{"compound": "Sn2ZnO3", "space_group": "Pmn21", "system": "two-dimensional crystal, 1-layer-thick film", "method": "HLE16", "remark": "doubtful", "hole mass (harmonic mean over directions) [m_e]": 2.857}
{"compound": "In3GaTeSeS2", "space_group": "Pm", "method": "GGA-PBEsol", "hole mass (harmonic mean over directions) [m_e]": 0.433, "shear modulus (Hill average) [GPa]": 19.54, "Young's modulus (Hill average) [GPa]": 47.92, "Poisson's ratio (Hill average)": 0.226, "longitudinal speed of sound in a polycrystal [km/s]": 3.118, "transverse speed of sound in a polycrystal [km/s]": 1.854}
{"compound": "Zr4Rh4SbAs3", "space_group": "P-43m", "method": "GAM", "hole mass (harmonic mean over directions) [m_e]": 0.389, "shear modulus (Hill average) [GPa]": 54.94, "Young's modulus (Hill average) [GPa]": 144.1, "highest zone-centre vibration of the computed cell [cm⁻¹]": 225.9, "energy of mixing from ZrRhSb and ZrRhAs in the F-43m structure [meV/atom]": 14.71, "Poisson's ratio (Hill average)": 0.311}
{"compound": "Ba2SH2", "space_group": "P-3m1", "method": "WC", "hole mass (harmonic mean over directions) [m_e]": 0.664}
{"compound": "GaB4As2P2Sb", "space_group": "P1", "method": "HSE", "hole mass (harmonic mean over directions) [m_e]": 0.257, "energy of mixing from GaB4P4Sb and GaB4As4Sb in the I-4 structure [meV/atom]": 2.878}
{"compound": "B2NP", "space_group": "Pmn21", "method": "MS0", "hole mass (harmonic mean over directions) [m_e]": 0.391}
{"compound": "InGaSSe", "space_group": "P3m1", "system": "sheet, 4 layers", "method": "r²SCAN+D3(BJ)", "hole mass (harmonic mean over directions) [m_e]": 2.901}
{"compound": "CdCl2", "space_group": "Fdd2", "method": "GGA-PBEsol", "hole mass (harmonic mean over directions) [m_e]": 1.253}
{"compound": "TlHCl2", "space_group": "P21/m", "method": "SCAN+rVV10", "hole mass (harmonic mean over directions) [m_e]": 0.953}
{"compound": "GeO", "space_group": "Imm2", "method": "rVV10", "remark": "doubtful", "hole mass (harmonic mean over directions) [m_e]": 0.827}
{"compound": "BaSrLi2Bi2Te6", "space_group": "Pm", "method": "r²SCAN", "hole mass (harmonic mean over directions) [m_e]": 0.709, "energy of mixing from BaLiBiTe3 and SrLiBiTe3 in the P21/m structure [meV/atom]": 2.766}
{"compound": "AlGaGe2O7", "space_group": "Cc", "method": "GGA-PBEsol", "remark": "doubtful", "hole mass (harmonic mean over directions) [m_e]": 4.316}
{"compound": "LuInTeSe", "space_group": "Cm", "method": "GGA-PBEsol", "hole mass (harmonic mean over directions) [m_e]": 0.432}
{"compound": "Pb4CdS3Se2", "space_group": "I4mm", "method": "TASK", "hole mass (harmonic mean over directions) [m_e]": 0.289}
{"compound": "CrS2", "space_group": "R3m", "method": "rVV10", "hole mass (harmonic mean over directions) [m_e]": 1.538}
{"compound": "Sr2Nb2O7", "space_group": "C2/m", "method": "r²SCAN", "hole mass (harmonic mean over directions) [m_e]": 1.983}
{"compound": "RbScTe2", "space_group": "R-3m", "method": "DFT-LDA", "hole mass (harmonic mean over directions) [m_e]": 0.277}
{"compound": "Cu3VSSe3", "space_group": "R3m", "method": "GGA-PBEsol", "hole mass (harmonic mean over directions) [m_e]": 0.535, "shear modulus (Hill average) [GPa]": 25.04, "Young's modulus (Hill average) [GPa]": 63.07, "elastic constant C11 [GPa]": 77.13, "elastic constant C12 [GPa]": 25.94, "elastic constant C13 [GPa]": 29.52}
{"compound": "ordered GaTe0.375Se0.625", "space_group": "Cm", "method": "r²SCAN+rVV10", "hole mass (harmonic mean over directions) [m_e]": 0.289}
{"compound": "InAl3P2Sb2", "space_group": "P3m1", "method": "DFT-LDA", "remark": "doubtful: the gap is so narrow that the bands may be inverted", "hole mass (harmonic mean over directions) [m_e]": 0.212}
{"compound": "B5P2AsBi2", "space_group": "P1", "method": "r²SCAN", "hole mass (harmonic mean over directions) [m_e]": 0.326, "shear modulus (Hill average) [GPa]": 113.9, "Young's modulus (Hill average) [GPa]": 261.4, "Poisson's ratio (Hill average)": 0.148, "longitudinal speed of sound in a polycrystal [km/s]": 6.411, "transverse speed of sound in a polycrystal [km/s]": 4.121}
{"compound": "Ac2S2Te", "space_group": "P-3m1", "method": "TASK", "hole mass (harmonic mean over directions) [m_e]": 0.608}
{"compound": "K2SCl4Br2", "space_group": "I4/m", "method": "DFT-LDA", "hole mass (harmonic mean over directions) [m_e]": 1.681}
{"compound": "MgGa2Te4", "space_group": "R-3m", "method": "r²SCAN+D3(BJ)", "hole mass (harmonic mean over directions) [m_e]": 0.968}
{"compound": "Mg4ZnCdO6", "space_group": "C2", "method": "GAM", "hole mass (harmonic mean over directions) [m_e]": 1.027, "highest zone-centre vibration of the computed cell [cm⁻¹]": 538.2}
{"compound": "SrCuInSe3", "space_group": "Cmcm", "method": "r²SCAN", "remark": "doubtful", "hole mass (harmonic mean over directions) [m_e]": 0.513}
{"compound": "RaCd2P2", "space_group": "P-3m1", "method": "GGA-PBEsol", "hole mass (harmonic mean over directions) [m_e]": 0.138, "shear modulus (Hill average) [GPa]": 33.02, "Young's modulus (Hill average) [GPa]": 82.90, "elastic constant C11 [GPa]": 104.7, "elastic constant C12 [GPa]": 31.37}
{"compound": "MgAg2GeSe4", "space_group": "I-4", "method": "optB86b-vdW", "hole mass (harmonic mean over directions) [m_e]": 0.206}
{"compound": "Cd2Hg2SSe3", "space_group": "Amm2", "method": "LAK", "hole mass (harmonic mean over directions) [m_e]": 0.147}
{"compound": "Rb3Na2AuSb2", "space_group": "R-3m", "method": "r²SCAN", "hole mass (harmonic mean over directions) [m_e]": 0.549}
{"compound": "InGaSe3", "space_group": "P21/m", "system": "two-dimensional crystal, number of layers: 3", "method": "r²SCAN+D3(BJ)", "hole mass (harmonic mean over directions) [m_e]": 0.569}
{"compound": "HfTiSnS6", "space_group": "P1", "method": "r²SCAN+D3(BJ)", "hole mass (harmonic mean over directions) [m_e]": 0.889}